At the PET-OMat-S (machine-learned potential) level, tetragonal ordered Ba₀.₅Ca₀.₅MnO₃ in P4/mmm, no. 123 (remark: not the ground state) shows an elastic modulus C44 of 83.19 GPa, a Hill-averaged Poisson ratio of 0.261, a polycrystalline longitudinal sound velocity of 6.263 km/s, a polycrystalline transverse sound velocity of 3.561 km/s and an elastic Debye temperature θD of 515.9 K.
According to MACE-MPA-0 (machine-learned potential), rhombohedral TiHfCN in R3m, no. 160 (+2.4% uniaxial strain parallel to [11̄00]) has a strain-induced change in total energy of 8.159 meV atom⁻¹ and an axial stress under uniaxial loading (tensile positive) of 9.821 GPa.
According to optB88-vdW, monoclinic WTaSeTe₃ in Pm, no. 6 has a formation energy per atom of -0.30 eV per atom.
At the BLYP level, tetragonal Fe₂Ni in I4/mmm, no. 139 shows a magnetic moment of 1.84 μB per atom.
At the GGA-PBE level, polarite (BiPd) shows a formation energy per atom of -0.29 eV per atom.
At the PET-OMat-S (machine-learned potential) level, LuBiTi2O6 in P4/mmm (at 4 GPa) shows an atomic volume of 11.8 Å3/atom.
According to DFT-LDA, PbF2 in Fm-3m (+3% biaxial strain in the (111) plane, other dimensions held) has a strain-induced change in total energy of 16.02 meV atom⁻¹ and an average in-plane normal stress (+ tensile, − compressive) of 4.925 GPa.
At the SevenNet-l3i5 (machine-learned potential) level, Pt6CoNiSi8 in Cm (+3% biaxial strain in the (001) plane, other dimensions held) shows a strain-induced change in total energy of 26.56 meV atom⁻¹ and an average in-plane normal stress (+ tensile, − compressive) of 9.048 GPa.
According to HSE06@PBE, trigonal ordered GaTe₀.₂₅Se₀.₇₅ in P3m1, no. 156 (pressurized to 2 GPa) has a calculated bandgap energy of 0.99 eV.
At the GGA-PBE level, trigonal NaMn₇O₇F in P3m1, no. 156 (remark: not the ground state) shows an atomic volume of 14.1 Å3/atom.
According to GGA-PBE, trigonal ordered WS₁.₅Se₀.₅ in P3m1, no. 156 (remark: doubtful: it includes the strain energy of another functional's geometry) has a formation energy per atom of -0.75 eV per atom.
At the DFT-LDA level, rhombohedral ZrSiGe₂ in R3m, no. 160 shows an atomic volume of 23.6 Å3/atom.